Task: estimate the r2SCAN+rVV10 result for C10H15N3O2 (P2/c).
Answer: carbon 2p occupation number per atom 2.8, barycentre of the filled part of the C 2p band referenced to the valence band edge Ev -5.64 eV, hydrogen 1s occupation number per atom 0.6, barycentre of the filled part of the H 1s band referenced to the valence band edge Ev -5.98 eV, oxygen 2p occupation number per atom 4.4 and barycentre of the filled part of the O 2p band referenced to the valence band edge Ev -4.30 eV

Q: What does r²SCAN give for Ba2CdB6O12 (R-3)?
A: The oxygen 2p occupation number per atom is 5.0 and the barycentre of the filled part of the O 2p band referenced to the valence band edge Ev is -2.96 eV.